Crystal  System  Theory  Remark  Result
SnSeTe  2D slab, bilayer, 0° twist, Te atop Se  LDA  -  average DOS within approximately ±0.2 eV of the Fermi level 0.442 states/eV per atom
IrO<sub>2</sub>  2D slab  r2SCAN+D3(BJ)  -  average DOS within approximately ±0.2 eV of the Fermi level 0.842 states/eV per atom
ZrCl  2D slab  LDA  doubtful  average DOS within approximately ±0.2 eV of the Fermi level 0.250 states/eV per atom
NbSe2  sheet, two layers, turned 180°, Se over a hollow  PBE+D3(BJ)  -  average DOS within approximately ±0.2 eV of the Fermi level 0.863 states/eV per atom; binding energy per unit area between the two layers 0.612 J m-2